Calculated properties

crystal & space group & system & functional & remark & result & expt. \\
\hline
Fe5Co4Ge & R-3m & - & r2SCAN & - & compression modulus 208 GPa & - \\
CoRu6Si & P4/mmm & - & r2SCAN, from the optical spectrum & - & plasma frequency ωp of the free electrons 4.34 eV & - \\
InGaAsP & R3m & - & r2SCAN & - & compression modulus 68 GPa & - \\
MgZr3 & Pm-3n & (210) surface & r2SCAN & - & surface energy γ 1.54 J/m2 & - \\
Ba2V3O9 & P21 & - & PBEsol, on the structure from r2SCAN+U & - & clamped-ion dielectric permittivity within GGA-PBEsol 4.28 & - \\
stage-1 LiC6 & - & - & r2SCAN & - & rigidity modulus 126 GPa; Young's modulus 299 GPa & - \\
CaSc2Se4 & Fd-3m & - & a thermal average over PBEsol's bands (fitted to HSE06's, with spin-orbit coupling) & - & conductivity effective mass of holes from the HSE06 band structure 1.717 m0 & - \\
Au2InGa2 & P63/mmc & - & G₀W₀@r2SCAN & - & G0W0 quasiparticle lifetime of electrons 2 eV above the Fermi level 14.3 fs; electron inelastic mean free path λ at 2 eV in the G0W0 approximation 14.4 nm; electron inelastic mean free path λ at 5 eV in the G0W0 approximation 2.8 nm; G0W0 hole lifetime at 2 eV 8.4 fs; hot-hole inelastic mean free path λh at 2 eV from one-shot GW 8.0 nm & - \\
(010)-oriented SrCaLaBiO6 surface & P21 & - & r2SCAN & may be polar & surface energy γ 1.14 J/m2 & - \\
Ca3ZnS4 & P-43m & temperature: 300, mass of: Ca, mass: 24.3 & Boltzmann equation in r2SCAN, with Ca's mass set to 24.3 & - & orientation-averaged phonon thermal conductivity at 300 K from the Boltzmann transport equation using r²SCAN and a modified mass for one element 5.67 W/m-K; largest eigenvalue of κ_lat (r2SCAN, phonon BTE, T = 300 K, one element's mass altered) 5.67 W/m-K; minimum over directions of the lattice thermal conductivity κl at 300 K from r2SCAN Boltzmann transport with mass substitution on one element 5.67 W/m-K; lattice thermal conductivity anisotropy κ_max/κ_min at 300 K with one element's mass changed (BTE, r2SCAN) 1.00; orientationally averaged lattice thermal conductivity κl at 300 K with monoisotopic elements and mass substitution on one species (Peierls–Boltzmann equation, r2SCAN) 5.74 W/m-K; average phonon linewidth-to-frequency ratio at 300 K from the r2SCAN Boltzmann transport equation with the mass of one element modified 1.57 % & - \\
ZrOTe & P4/nmm & - & r2SCAN+rVV10, at 300 K with vibrations & - & V(300 K) from r2SCAN with phonon contributions 20.14 Å^3/atom & - \\
MnGa4O8 & C2/m & - & HSE06, on the structure from r2SCAN, of the electrons alone, at long wavelengths & - & optical birefringence 0.234; RI 2.043 & - \\
Sc3In2Se6 & C2/m & - & G₀W₀@r2SCAN & - & G0W0 quasiparticle lifetime of electrons 2 eV above the Fermi level 7.8 fs; electron inelastic mean free path λ at 2 eV in the G0W0 approximation 1.7 nm; electron inelastic mean free path λ at 5 eV in the G0W0 approximation 0.7 nm; G0W0 hole lifetime at 2 eV 6.7 fs; hot-hole inelastic mean free path λh at 2 eV from one-shot GW 1.4 nm & - \\
BaSbTe3 & P212121 & - & r2SCAN+rVV10 & - & rigidity modulus 17 GPa; Young's modulus 42 GPa & - \\
LaRhGa2 & Cmcm & - & r2SCAN, with independent particles & - & film k at 193 nm 1.86; index of refraction of the film at 193 nm 1.31; thickness for OD 3 at 193 nm 59 nm & - \\
(100)-oriented Heusler Ru2MnGa surface & - & - & r2SCAN & - & surface energy γ 2.61 J/m2 & - \\
CuV2(PO4)3 & C2 & - & r2SCAN+U & - & enthalpy of formation -2.32 eV per atom & - \\
(010)-oriented RbAg2AsS4 surface & I222 & - & r2SCAN & - & ionization energy 5.08 eV & - \\
CuMg2AlSe4 & I-42m & - & r2SCAN & - & κ_lat along the a axis at 300 K from the phonon Boltzmann equation in r2SCAN 5.42 W/m-K; κL along b at 300 K (r2SCAN, phonon BTE) 5.42 W/m-K; c-axis lattice thermal conductivity at 300 K from the Boltzmann transport equation with r2SCAN 5.64 W/m-K; phonon mean free path at 50% cumulative lattice thermal conductivity at 300 K (BTE, r2SCAN) 96.1 nm; κL (avg., isotopically pure, 300 K, r2SCAN-BTE) 5.60 W/m-K; relative weight of four-phonon processes in the scattering of heat-conducting phonons at 300 K (r2SCAN Boltzmann transport) 17.0 % & - \\
Ti5CN4 & C2/m & - & r2SCAN & - & ρ_calc 5.31 g/cc; formation energy ΔEcp relative to the most competing phases 2 meV atom⁻¹; cohesive energy of the solid 6.79 eV per atom; density of states at the Fermi energy 0.33 per eV per atom & - \\
(121)-oriented dysprosium aluminate perovskite surface & - & - & r2SCAN+rVV10 & - & surface energy γ 1.96 J/m2 & - \\
SrFe(PO4)F2 & P21/c & - & r2SCAN+U & - & compression modulus 94 GPa & - \\
CaLaMnNbO6 & Pc & temperature: 300, mass of: La, mass: 40.0 & Boltzmann equation in r2SCAN+U, with La's mass set to 40 & without scattering by spins & b-axis κL at 300 K (r2SCAN+U, phonon BTE, one element's mass altered) 2.64 W/m-K; lattice thermal conductivity along the c axis at 300 K (BTE, r2SCAN+U, one element's mass altered) 2.93 W/m-K & - \\
(201)-oriented Pr2Ni surface & C2/m & spin-restricted & r2SCAN & - & surface energy γ 0.86 J/m2 & - \\
(011)-oriented chromium orthovanadate-III surface & - & - & r2SCAN & - & surface energy γ 1.01 J/m2 & - \\
(10-1)-oriented alpha-bismuth trioxide surface & P21/c & - & r2SCAN & - & surface energy γ 0.40 J/m2 & - \\
CuPt-ordered GaAlAs2 & R3m & - & r2SCAN & - & κ_lat along the a axis at 300 K from the phonon Boltzmann equation in r2SCAN 46.33 W/m-K; κL along b at 300 K (r2SCAN, phonon BTE) 46.33 W/m-K; c-axis lattice thermal conductivity at 300 K from the Boltzmann transport equation with r2SCAN 39.27 W/m-K; phonon mean free path at 50% cumulative lattice thermal conductivity at 300 K (BTE, r2SCAN) 188.1 nm; κL (avg., isotopically pure, 300 K, r2SCAN-BTE) 44.87 W/m-K; relative weight of four-phonon processes in the scattering of heat-conducting phonons at 300 K (r2SCAN Boltzmann transport) 10.0 % & Al0.5Ga0.5As (alloy, F-43m): thermal conductivity = 11 W/(m K) (alloy) \\
double perovskite calcium magnesium tungstate & - & - & HSE06 & - & calculated Eg^dir 4.96 eV & - \\
LiBaSbS3 & Pbam & - & r2SCAN & - & enthalpy of formation -1.40 eV per atom & - \\
Ag2InGaTe4 & I-4 & - & an optimally tuned hybrid (PBE-based) & - & optimally tuned αSR 30.5 %; quadratic spread of the Wannier function used to tune the functional 3.31 Å² & - \\
Bi3PTe2 & C2/c & - & r2SCAN+rVV10 & - & calculated energy gap 0.00 eV & - \\
Zr4N5 & C2/m & - & r2SCAN & - & ρ_calc 6.07 g/cc; formation energy ΔEcp relative to the most competing phases -6 meV atom⁻¹; cohesive energy of the solid 7.03 eV per atom; density of states at the Fermi energy 0.22 per eV per atom & - \\